| crystal | symmetry | case | functional | remark | initial-state C 1s core-level shift ΔE_B with respect to the perfect crystal for the atom at 2.0 Å from the defect centre [eV] | initial-state C 1s core-level shift ΔE_B with respect to the perfect crystal for the atom at 2.1 Å from the defect centre [eV] | initial-state chemical shift of the C 1s binding energy with respect to the defect-free host, averaged over 2 atoms located 2.2 Å from the center of the defect [eV] | initial-state chemical shift of the C 1s binding energy with respect to the defect-free host, averaged over 2 atoms located 3.4 Å from the center of the defect [eV] | initial-state chemical shift of the C 1s binding energy with respect to the defect-free host, averaged over 2 atoms located 3.5 Å from the center of the defect [eV] | initial-state C 1s core-level shift ΔE_B with respect to the perfect crystal for the atom at 3.6 Å from the defect centre [eV] |
|---|---|---|---|---|---|---|---|---|---|---|
| 4H-SiC | P63mc | interstitial Ir, 4H polytype, charge -1 | DFT-r2SCAN | such values missed their lab check | 0.01 | -0.91 | -0.06 | -0.29 | -0.29 | -0.27 |